Simulation summary

tetragonal N8 Si5 Zr1 (#82) by GFN1-xTB (tight binding) (remark: without LO-TO splitting) -> maximum zone-center phonon frequency (no LO-TO splitting) 839 1/cm